1. BaThSc$_{2}$IrGeN (P4/nmm): r²SCAN magnetic moment per atom 0.00 μ_B/atom
2. Cs$_{2}$Sc$_{11}$In$_{6}$ (R$\bar{3}$m): r2SCAN+rVV10 (remark: the magnetic order is undecided) magnetic moment per atom 0.21 μ_B/atom